GaRhRuHf [#216] by HISS → ν_VRH 0.258, polycrystalline P-wave velocity 5.701 km s⁻¹, transverse acoustic velocity vT in polycrystalline form 3.257 km s⁻¹, θD from elastic constants 437.6 K
InBa₃O [#221] by GGA-PBEsol → ν_VRH 0.292, polycrystalline P-wave velocity 3.246 km s⁻¹, transverse acoustic velocity vT in polycrystalline form 1.758 km s⁻¹, θD from elastic constants 184.4 K
TaNbMo2 [Fm-3m] by GGA-PBEsol → ν_VRH 0.338, polycrystalline P-wave velocity 5.492 km s⁻¹, transverse acoustic velocity vT in polycrystalline form 2.717 km s⁻¹, θD from elastic constants 358.1 K
ZnHfF6 [Fm-3m] by GGA-PBEsol → ν_VRH 0.339, polycrystalline P-wave velocity 5.394 km s⁻¹, transverse acoustic velocity vT in polycrystalline form 2.663 km s⁻¹, θD from elastic constants 352.5 K
K₂RbP [#225] by GGA-PBEsol → ν_VRH 0.270, polycrystalline P-wave velocity 3.385 km s⁻¹, transverse acoustic velocity vT in polycrystalline form 1.900 km s⁻¹, θD from elastic constants 200.6 K
SnRhTa [#216] by GGA-PBEsol → ν_VRH 0.321, polycrystalline P-wave velocity 4.921 km s⁻¹, transverse acoustic velocity vT in polycrystalline form 2.526 km s⁻¹, θD from elastic constants 314.9 K
CuIrWV [#47] by GGA-PBEsol → ν_VRH 0.316, polycrystalline P-wave velocity 5.322 km s⁻¹, transverse acoustic velocity vT in polycrystalline form 2.760 km s⁻¹, θD from elastic constants 387.1 K
RuPdAlGa [Pmmm] by GGA-PBEsol → ν_VRH 0.311, polycrystalline P-wave velocity 5.834 km s⁻¹, transverse acoustic velocity vT in polycrystalline form 3.056 km s⁻¹, θD from elastic constants 426.9 K
zincblende Si₀.₅Ge₀.₅ [#216], external pressure of 3 GPa by GGA-PBEsol → ν_VRH 0.241, polycrystalline P-wave velocity 6.511 km s⁻¹, transverse acoustic velocity vT in polycrystalline form 3.803 km s⁻¹, θD from elastic constants 458.6 K
B2 RuV by GGA-PBEsol → ν_VRH 0.353, polycrystalline P-wave velocity 6.420 km s⁻¹, transverse acoustic velocity vT in polycrystalline form 3.058 km s⁻¹, θD from elastic constants 434.3 K
NbScSr₂O₆ [#225] by GGA-PBEsol → ν_VRH 0.253, polycrystalline P-wave velocity 7.520 km s⁻¹, transverse acoustic velocity vT in polycrystalline form 4.327 km s⁻¹, θD from elastic constants 607.0 K
KRbSe [#216] by LDA → ν_VRH 0.326, polycrystalline P-wave velocity 3.132 km s⁻¹, transverse acoustic velocity vT in polycrystalline form 1.593 km s⁻¹, θD from elastic constants 159.7 K
Pb₃P₄ [#215] by GGA-PBEsol (remark: doubtful: two programs disagree under PBEsol) → ν_VRH 0.181
AlRhRuHf [#216] by GGA-PBEsol → ν_VRH 0.278, polycrystalline P-wave velocity 5.675 km s⁻¹, transverse acoustic velocity vT in polycrystalline form 3.146 km s⁻¹, θD from elastic constants 424.0 K
HgMgLiSb [#216] by GGA-PBEsol → ν_VRH 0.262, polycrystalline P-wave velocity 3.395 km s⁻¹, transverse acoustic velocity vT in polycrystalline form 1.929 km s⁻¹, θD from elastic constants 230.6 K
ZnLiP [#216] by GGA-PBEsol → ν_VRH 0.190, polycrystalline P-wave velocity 6.184 km s⁻¹, transverse acoustic velocity vT in polycrystalline form 3.827 km s⁻¹, θD from elastic constants 507.0 K